r2SCAN on HSE06 geometries gives a missing Ga atom in wurtzite gallium nitride (P63mc, No. 186) (charge 0, spin 3/2, about C3v symmetry, nucleus: Ga with 4 N at 1.94 to 1.96 Å, 4.93 Å from the atom with the most spin) (remark: the isotropic part lacks core polarization; in a test radical the isotropic part was over 25% off the all-electron value) an isotropic ⁶⁹Ga hyperfine coupling a of -3.40 MHz and an axial ⁶⁹Ga hyperfine coupling b (A∥ = a + 2b) of -0.07 MHz.